DFT results

We ran r2SCAN+SOC on a substitutional Al impurity at the Cd site (site 5 of 5) in Zn$_2$Cd$_5$Se$_3$Te$_4$ (P1) (on 1 of 10 sublattice sites) (remark: doubtful: it includes the strain energy of another functional's geometry) and found that its ΔE$_{sub}$ is 0.84 eV.